Q: What does HSE06//r2SCAN+rVV10 give for the removal of one surface atom as SiH4(g) on initially clean Si(111)-(2×2) adatom–rest-atom surface after adsorption of 3.9 H atoms per nm² (1.53 nm² surface cell) (remark: not checked against measurements; an upper bound)?
A: The ΔE_rem (minimum over sites found, any ligands supplied by the surface) is 4.57 eV.

Task: estimate the rev-vdW-DF2 result for the band of the O-H stretch of weakly hydrogen-bonded OH bonded to two Al (mixed with the O-H stretch of OH bonded to two Al; one mode per cell) at the reacting site after the step O-H* + SiH2Cl2 → O-SiH2Cl* + HCl on hydroxylated α-Al2O3(0001) surface with 15.3 bridging OH groups per nm² (cell area 1.4 nm²) (remark: not checked against measurements; the product may have lower forms).
Answer: absolute IR intensity A per cell (E-field perpendicular to the surface) 80 km/mol

Q: What does transition-state theory on r2SCAN+rVV10 give for the reaction [C2H6N]* + MoCp2H2 → H* + [C2H6N]MoH(C5H5)2 (MoCp2H2 = bis(cyclopentadienyl)dihydridomolybdenum) at a full inhibitor layer of bis(dimethylamino)dimethylsilane (bound by SiMe2(NMe2)2 → SiC4H12N* + C2H6N*; 1.1 per nm²) on bare TiN(100) (1.78 nm² cell, gas at 10 Pa) (remark: not checked against measurements; from a constrained structure, not a true saddle; its electronic state is in doubt; the true top may be higher; with estimated vibrations)?
A: The log10 of the net turnover frequency in s⁻¹ at 150 °C, neglecting competing reactions is -26.2, the log10 of the net turnover frequency in s⁻¹ at 250 °C, neglecting competing reactions is -21.3 and the log10 of the net turnover frequency in s⁻¹ at 350 °C, neglecting competing reactions is -18.0.

Task: estimate the PBE0-D3(BJ)//ωB97X-D3(BJ) result for the gas-phase dissociative ionization e⁻ + Si(OH)2(OMe)2 → Si(OH)(OMe)2 + OH⁺ + 2 e⁻ (remark: not checked against measurements).
Answer: thermochemical onset at 0 K 18.59 eV

Q: What does r2SCAN on r2SCAN+rVV10 geometries give for a C atom (in C6O6W; bonded to O and W, and to N of the surface) of reacted W(CO)6 (turned into C6H2NO6W (with NH2 from the slab, on Si)) on β-Si3N4(0001) with 6.0 NH2 and 6.0 NH per nm² (coverage 0.67 per nm²) (remark: other products may be lower; less sure, as electrons probably drifted into a level that the hole pulls down)?
A: The q_Bader(C) with the core hole (hole charge included) is 0.13 e and the number of electrons gained by the adsorbate on core-hole formation from Bader analysis, which overestimates the charge transfer is 0.92.

Q: What does r2SCAN+rVV10 give for the reaction Si-CH3 + HCl → Si-Cl + CH4 of one molecule with one Si-CH3 bond in amorphous hydrogenated silicon carbonitride (a-SiCN:H) containing 39 at.% hydrogen (Si36N22C28H54 model) (at one 1.87 Å bond picked for a low transition state and for a low product, with the attacked Si bonded to 2 N and 2 C, and the leaving C to 3 H and 1 Si at angles of 110°, 111° and 113° to the bond) (remark: this method missed its lab check on reaction energies; the glass is a bond-switching model)?
A: The reaction free energy ΔG (T = 25 °C, p = 1 bar for each gas, byproduct desorbed into the gas) is -1.23 eV, the reaction free energy ΔG (T = 400 °C, p = 1 bar for each gas, byproduct desorbed into the gas) is -1.19 eV and the reaction free energy ΔG (T = 900 °C, p = 1 bar for each gas, byproduct desorbed into the gas) is -1.10 eV.

Q: What does harmonic transition-state theory on r2SCAN+rVV10//rev-vdW-DF2 give for the reaction Ru(PhEt)(chd)* → Ru(PhEt)* + chd* on Ru(0001) precovered with 5.0 H per nm² (1.59 nm² cell, PhEt: ethylbenzene, chd: 1,3-cyclohexadiene) (remark: the same calculation in rev-vdW-DF2 missed its lab check on clean surfaces' barriers; the search may have missed a lower arrangement of the layer; no saddle, and the path may rise further; may be too fast, as any rise to the separated fragments isn't counted)?
A: The log10 of the forward rate constant in s⁻¹ at 200 °C is -19.8, the log10 of the forward rate constant in s⁻¹ at 300 °C is -14.2, the log10 of the forward rate constant in s⁻¹ at 400 °C is -10.2 and the log₁₀ of the reaction probability per gas-surface collision at 300 °C, without blocking by the layer is -11.9.

Q: What does PBEsol on HSE06 geometries give for an indium dopant on a zinc site neighboring a zinc-site vacancy (In_Zn–V_Zn) in wurtzite OZn (P63mc) (charge 0, spin 1/2, about C1 symmetry, nucleus: O with 3 Zn at 2.00 to 2.01 Å, with the most spin)?
A: The isotropic hyperfine parameter a for ¹⁷O is -17.0 MHz, the ¹⁷O dipolar hyperfine coupling T (A∥ = a_iso + 2T) is -58.0 MHz, the ¹⁷O quadrupole coupling constant is -2.99 MHz and the atomic spin population (Voronoi partitioning) is 0.406 electrons.

Q: What does r2SCAN give for a Zn atom (bonded to 4 O; 3.49 Å from the defect) at an O vacancy (charge 0; the missing O was bonded to 2 In and 2 Ga; nearest metals Ga at 1.5 Å, Ga at 1.9 Å, In at 2.4 Å, In at 2.5 Å and Zn at 3.5 Å) in amorphous In-Ga-Zn oxide (In:Ga:Zn = 4:2:3) (remark: not checked against measurements; a learned potential made the glass; it may ionize in a larger cell; with the core hole its sign may differ)?
A: The initial-state Zn 1s core-level binding energy shift relative to the Zn average in the defect-free film is 0.07 eV and the initial-state Zn 1s core-level binding energy shift relative to the same atom in the defect-free structure is 0.12 eV.

Q: What does RPBE//rev-vdW-DF2 give for AlCl3(a) → AlCl2(a) + Cl(a) on the Rh(111) facet (remark: this method puts whole depositions too far uphill)?
A: The reaction energy for separately adsorbed reactants and products is -0.14 eV.

Q: What does r2SCAN-D4/SMD//B3LYP-D4 give for H2O2-mediated oxidation of the Si–Si bond of SiH2(OH)-Si(SiH3)(GeH3)2 (a molecular model of SiGe) in water (multistep oxidation in 1 M etchant with 3 extra explicit solvent waters) (remark: this method missed its lab check)?
A: The relative Gibbs energy of the pre-reactive complex (25 °C, separated reactants as zero) is 19.8 kJ mol⁻¹, the relative Gibbs energy of intermediate 1 (adduct, 25 °C, separated reactants = 0) is 61.6 kJ mol⁻¹, the ΔG of the second intermediate vs. separated reactants (adduct, 25 °C) is 39.2 kJ mol⁻¹, the Gibbs energy of the third transition state relative to the separated reactants (Si-O forms, Si-Si breaks, O-O breaks and H transfer, 25 °C) is 45.4 kJ/mol and the G_rel of the product complex (25 °C, reference: infinitely separated reactants) is -472.2 kJ mol⁻¹.

Q: What does ωB97M-V//ωB97X-D3(BJ) give for the dissociative (e,2e) reaction of gas-phase Mo(O)HCl leading to neutral MoHCl and the O⁺ ion (remark: not checked against measurements)?
A: The thermochemical onset at 0 K is 20.31 eV.

Q: What does r2SCAN+rVV10 give for the reaction Si(nPr)(OMe)3 → Si(nPr)(OMe)2* + OMe* (with further changes of bonds; Si(nPr)(OMe)3 = trimethoxy(propyl)silane) on amorphous HfO2 with 6.7 OH per 100 Å² of surface (1.19 nm² supercell) (remark: one patch of a glass that a learned potential made; other bonds change too)?
A: The final-state (FS) bond length of the new Si–O bond is 1.61 angstrom and the final-state (FS) bond length of the new O–Hf bond is 2.32 angstrom.

Task: estimate the TASK on r2SCAN geometries result for In2O3 (cubic, Ia-3) with 6.25% Al occupancy of the In sublattice (1.9×10²¹ cm⁻³) (neutral impurity under periodic boundary conditions, site surrounded by 6 O, site-symmetry group -3, cell held at the undoped r2SCAN lattice, without spin-orbit coupling) (remark: not checked against measurements; another form is close in energy, and other methods may prefer it).
Answer: ΔE_V on doping (host-core aligned) 0.047 eV, valence-band-edge spectral weight after doping 89 %, Al share of the VB edge 0.1 %, change in CBM energy due to doping, with the host atom cores as reference 0.061 eV, remaining spectral weight at the bottom of the conduction band 100 % and Al contribution to the conduction band minimum 1.2 %

Task: estimate the PBEsol ΔSCF on r2SCAN+rVV10 geometries result for a C atom (bonded to 3 H and C) of intact adsorbed (1,3-cyclohexadiene)(methylcyclopentadienyl)iridium on adsorbate-free Ir(111) (surface coverage 0.98 nm⁻²) (remark: its lab check passed, but had no case like this; partly dissociated, with a bond stretched by over 18%).
Answer: C 1s core-level binding energy (CLBE, Fermi-level reference, aligned to one measured peak) 284.58 eV

Q: What does r2SCAN+rVV10 give for the reaction Ge-H* + BCl3 → Ge-Cl* + BHCl2 on H-terminated Si0.5Ge0.5(100)-(2×1) (one H per dimer atom) (1.22 nm² supercell) (remark: this method missed its lab check on barriers; one random arrangement of the alloy)?
A: The activation barrier from the adsorbed state is 0.50 eV and the transition-state energy relative to the separated reactants is 0.21 eV.

Q: What does transition-state theory on ωB97M-V//r2SCAN+rVV10 give for the reaction SiMe3(NMe2) → SiC5H15N(H)* (in which the surface's O-H bond parts, with what it took from the surface in brackets; SiMe3(NMe2) = (dimethylamino)trimethylsilane) on GaN(0001), with OH on three in four of the top Ga atoms and H2O on the rest (1.05 nm² cell, gas at 10 Pa) (remark: r2SCAN+rVV10 missed its lab check on sticking probabilities; no saddle was found; the polar slab has an unscreened field; the product can fall back, so it assumes a further step that takes 1 s; the slab has a lower form)?
A: The log10 of the net turnover frequency in s⁻¹ at 150 °C, neglecting competing reactions is -5.5, the log10 of the net turnover frequency in s⁻¹ at 250 °C, neglecting competing reactions is -7.2, the log10 of the net turnover frequency in s⁻¹ at 350 °C, neglecting competing reactions is -8.4 and the log10 of the net turnover frequency in s⁻¹ at 450 °C, neglecting competing reactions is -9.2.

Task: estimate the HSE06 + Boltzmann transport with a constant relaxation time result for CaIn4Rh (Pmma) (r2SCAN-optimized geometry with lattice parameters b < c < a) (remark: the same calculation in r2SCAN missed its lab check on Hall coefficients for a constant mean free path).
Answer: ordinary Hall coefficient for B ∥ a and ω_cτ ≪ 1 at 295 K (R_H < 0 for electrons) 7.21 ×10⁻¹⁰ m³/C, initial slope dρ_H/dB of the ordinary Hall resistivity for B ∥ b at 295 K (negative if electron-like) 10.0 ×10⁻¹⁰ m³/C, ordinary weak-field Hall coefficient at 295 K with the field along the c axis (negative for electron-like carriers) 7.61 ×10⁻¹⁰ m³/C and direction-averaged ordinary low-field Hall coefficient R_H at 295 K (negative for electrons) 8.28 ×10⁻¹⁰ m³/C

Q: What does scalar-relativistic ωB97M-V give for an isolated Pd⁰–Xe⁰ atom pair (lowest-energy state found, with respect to the isolated atoms) (remark: not checked against measurements)?
A: The pair interaction energy at an interatomic distance of 0.8 Å is 695.3 eV, the pair interaction energy at an interatomic distance of 0.9 Å is 444.6 eV, the pair interaction energy at an interatomic distance of 1 Å is 282.7 eV, the pair interaction energy at an interatomic distance of 1.1 Å is 179.3 eV, the pair interaction energy at an interatomic distance of 1.2 Å is 114.2 eV and the pair interaction energy at an interatomic distance of 1.3 Å is 73.30 eV.

Task: estimate the r2SCAN ΔSCF on r2SCAN+rVV10 geometries result for a surface Ru atom (bonded to 6 Al and 4 Ru, and to Al of the adsorbate; level with the adsorbate-free surface's top heavy atom) beside reacted AlMe2(OiPr) (split into C4H10AlO (on Al and Ru) and CH3 (on Ru)) on pristine RuAl(110) (surface coverage 1.00 nm⁻²) (remark: its lab check passed, but had no case like this; its calibration, in a metal, may not carry over; other products may be lower).
Answer: Ru 3d5/2 core-level binding energy (CLBE, Fermi-level reference, aligned to one measured peak) 278.54 eV

Q: What does LAK on r2SCAN geometries give for an In atom (bonded to 6 O at 2.08 to 2.24 Å) in In-Ga-O in the amorphous phase (In:Ga at. ratio 3:1) (quenched structure 3, no defects) (remark: such values missed their lab check, which had only other elements; a learned potential made the glass)?
A: The QCC C_Q for In-115 is -184 MHz.

Q: What does r2SCAN give for WSi2 (I4/mmm) (C11b structure)?
A: The Bader charge of Si (on the site beside 5 Si and 5 W) is -0.03 e and the Bader charge of W (on the site beside 10 Si) is 0.06 e.

Q: What does rev-vdW-DF2 on r2SCAN+rVV10 geometries give for single Li atom on freestanding pristine monolayer 1T-PtSe2 (remark: the same calculation in r2SCAN+rVV10 missed its lab check)?
A: The adsorption energy at the most stable site, relative to the isolated atom (positive = bound) is 2.01 eV and the energy of the transition state for crossing the sheet, with the free atom as zero is -0.29 eV.

Task: estimate the PBE0-D3(BJ) on r2SCAN+rVV10 geometries result for the reaction Si-O + H2O → Si-OH + H-O of one molecule with one Si-O bond in Na2Si2O5 glass (one scissile bond (1.57 Å, chosen for a low TS), attacked Si center bound to 4 O, leaving-group O to 1 Si and 3 Na at 92°, 100° and 147° to the scissile bond) (remark: a learned potential made the glass).
Answer: calculated band gap E_g at Γ of the pristine host (no molecule present) 5.85 eV and calculated zone-center band gap of the supercell with the intact molecule next to the reaction site 5.92 eV